DFT results

r2SCAN predicts that triclinic LiEuAs2O7 in P1 has an average volume per atom of 14.5 Å^3/atom.

r2SCAN gives hexagonal LaAgHg intermetallic in P-6m2 a width of the photon-energy range with hyperbolic dispersion of 0.00 eV and an avg. Im ε_inter for λ from 800 to 2500 nm of 44.

r2SCAN gives rhombohedral Sc2TeS in R3m an imaginary dielectric function ε2 (interband only) at 0.5 eV of 70, an imaginary dielectric function ε2 (interband only) at 0.75 eV of 43, an imaginary dielectric function ε2 (interband only) at 1 eV of 27, an imaginary dielectric function ε2 (interband only) at 1.25 eV of 20, an imaginary dielectric function ε2 (interband only) at 1.5 eV of 15 and an imaginary dielectric function ε2 (interband only) at 2 eV of 12.

r2SCAN gives rhombohedral YAg2Zn9 intermetallic in R-3m a stiffness matrix element C11 of 158 GPa, a stiffness matrix element C12 of 69.3 GPa, a stiffness matrix element C13 of 51.1 GPa, a stiffness matrix element C33 of 167 GPa, a stiffness matrix element C44 of 34.8 GPa and a stiffness matrix element C14 of 7.8 GPa.

r²SCAN + spin-orbit coupling predicts that Na3MgCo2O6 in C2 has a magnetic anisotropy energy density of 0.38 MJ/m³ and an E_MCA of 0.28 meV per magnetic atom.

r2SCAN gives monoclinic Y4Ni4Ga intermetallic in C2/m a DOS(EF) of 0.72 per eV per atom.

r2SCAN predicts that orthorhombic Ag3Au2Zn intermetallic in Cmmm has an imaginary dielectric function ε2 (interband only) at 3 eV of 4.1 and an imaginary dielectric function ε2 (interband only) at 5 eV of 4.3.

GW (G₀W₀@r²SCAN) gives chalcopyrite GaAlN2 a computed energy band gap of 4.72 eV.

r2SCAN predicts that orthorhombic Fe3IrAl4 intermetallic in Pmmm has a total magnetic moment per atom of 0.21 μB/atom.

r2SCAN gives orthorhombic titanium tantalum boride (TiTaB) in Cmcm a spectral position of the reflectivity minimum of 440 nm and a reflectance at the dip of 45 %.

r2SCAN gives orthorhombic Ni5AuAl6 intermetallic in Cmmm a Ni 3d contribution to N(EF) in states per eV per Ni atom of 0.41, an Au 5d contribution to N(EF) in states per eV per Au atom of 0.084 and an Al 3p contribution to N(EF) in states per eV per Al atom of 0.23.

r2SCAN gives rhombohedral zirconium aluminum nitride (Zr2AlN) in R-3m an avg. Bader charge (Zr) of 1.47 e, an avg. Bader charge (Al) of -1.00 e and an avg. Bader charge (N) of -1.94 e.